First-principles data

[GGA-PBEsol] InAl3P4 (space group R3m), on the lattice of InAl3As4: harmonic mean of the directional hole effective masses = 0.281 m₀
[GGA-PBE] half-Heusler titanium nickel tin (space group F-43m), at p = 2.5 GPa: harmonic mean of the directional hole effective masses = 0.933 m₀
[GGA-PBEsol] aluminum arsenide (AlAs), +0.5% [001] uniaxial strain: harmonic mean of the directional hole effective masses = 0.228 m₀, G_H = 39.57 GPa, isotropic Young's modulus in the Voigt–Reuss–Hill (VRH) scheme = 100.3 GPa, total energy per atom referenced to zero strain = 0.125 meV per atom, σ_uniaxial (tensile > 0) = 0.364 GPa [experiment: unstrained AlAs (F-43m): shear modulus 42.4 GPa, Young's modulus 116 GPa]
[RPBE] gallium arsenide (GaAs): harmonic mean of the directional hole effective masses = 0.080 m₀ [experiment: hole mass 0.45 m_e (valence band mass)]